Computed values

## Te diffusion along the coincidence interface between Rh (111) and the Al-terminated (0001) face of α-Al2O3, 3:1 heterointerface supercell, azimuthal angle 30°, misfit strain of -2.2% and -2.2% accommodated in Al2O3
DFT (r2SCAN) results
remark: this method missed its lab check; an idealized interface; the cell's two interfaces act on each other across the thin layer
energy of substitutional Te relative to the lowest-energy Te configuration there: 0.48 eV
energy of substitutional Te paired with an Rh-site vacancy, relative to the lowest-energy Te state there: 0.00 eV